- Si<sub>27</sub>C<sub>18</sub>O<sub>45</sub>H<sub>54</sub> supercell representing low-k OSG (SiCOH) with 2 terminal methyls per 3 Si, reaction Si-CH3 + NH3 → Si-NH2 + CH4 of one molecule with one Si-CH3 bond, at one 1.84 Å bond picked as typical, with the attacked Si bonded to 3 O and 1 C, and the leaving C to 3 H and 1 Si at angles of 109°, 110° and 113° to the bond, with the molecule beside it, before it reacts: r²SCAN+rVV10 (remark: the glass is a bond-switching model) distance between the attacked Si and the leaving C 1.83 Å, internuclear distance r between the attacked silicon and the nitrogen of the attacking molecule 3.82 Å, N–H distance (N from the molecule, H the transferred atom) 1.02 Å, interatomic distance between the departing C and the migrating H 3.79 Å